{"compound": "sodium cerium cadmium chloride NaCeCdCl6", "space_group": "P-31c", "method": "r2SCAN+U", "field gradient Vzz (Cl) [×10²¹ V/m²]": -6.16, "field gradient's asymmetry (Cl)": 0.88, "quadrupole coupling size (Cl) [MHz]": 12.2, "highest NQR line (Cl) [MHz]": 6.83}
{"compound": "Sn2Se2S", "space_group": "Cmc21", "method": "r2SCAN+rVV10", "states at the Fermi level per eV per atom of its element (Sn 5s)": 0.30, "states at the Fermi level per eV per atom of its element (Sn 5p)": 0.15, "states at the Fermi level per eV per atom of its element (Se 4p)": 0.44, "states at the Fermi level per eV per atom of its element (S 3p)": 0.42}